First-principles data

formula; system; theory; remark; ¹⁷O quadrupolar coupling constant C_Q [MHz]
InGaZnO4 (amorphous); "O atom (bonded to 2 In and 1 Ga; 2.81 Å from the defect) at an O vacancy holding one H (charge +1; as H on metal; the missing O was bonded to 3 In and 1 Ga; nearest metals In at 1.9 Å, In at 2.1 Å, Ga at 2.4 Å, In at 2.4 Å and Ga at 3.3 Å)"; LAK on r²SCAN geometries; "such values missed their lab check; a learned potential made the glass; includes a lasting rearrangement of the glass"; 4.78